Calculated properties

crystal; functional; remark; rate per path of hopping in the easiest direction (25 °C) [s⁻¹]; rate per path of hopping in the easiest direction (100 °C) [s⁻¹]; rate per path of hopping in the easiest direction (250 °C) [s⁻¹]; rate per path of hopping in the easiest direction (400 °C) [s⁻¹]
single W adatom on W(110) with a 3:1 W:Al mixed surface layer; transition-state theory on PBEsol with r²SCAN+rVV10's prefactor; "not checked against measurements; the added element's arrangement is assumed"; 1.1e-19; 2.2e-13; 3.2e-06; 0.030